{"formula": "HoI2Br", "sg": "C2/m", "xc": "r2SCAN+rVV10", "E_form [eV atom⁻¹]": -1.77}